When one impact of a neutral 50 eV Ar atom on chlorinated monoclinic HfO2(-111) bearing 2.3 terminal Cl/nm² and 6.9 μ-Cl/nm² (normal incidence, impact parameters 0.48 Å to Cl (1.1 Å above the surface) and 1.72 Å to Hf (0.6 Å below), slab at 0 K, depth measured from the topmost host atom, positive inward) is calculated with r2SCAN molecular dynamics (remark: one trajectory, not a mean), the depth of the projectile (at 39.7 fs) is -1.42 Å, the depth of the projectile (at 92.7 fs) is -1.04 Å, the depth of the projectile (at 131.1 fs) is -2.22 Å, the depth of the projectile (at 165.2 fs) is -3.45 Å and the depth of the projectile (at 201.2 fs) is -4.80 Å.
We ran r2SCAN molecular dynamics on one impact of a neutral 25 eV Ne atom on Si(100)-2×1 fully covered by Br-Si-Si-Br dimers (incident along the surface normal, on a trajectory passing 0.93 Å from the Br atom 2.1 Å above the top and 0.70 Å from the Si atom at the top, substrate at 0 K, depth measured down from the topmost host atom, negative above it) (remark: one trajectory, not a mean) and found that its depth of the projectile (at 25.3 fs) is -2.58 Å, its depth of the projectile (at 30.5 fs) is -2.38 Å, its depth of the projectile (at 68.4 fs) is -1.02 Å, its depth of the projectile (at 113.5 fs) is -1.37 Å, its depth of the projectile (at 165.4 fs) is -3.59 Å and its depth of the projectile (at 208.8 fs) is -5.67 Å.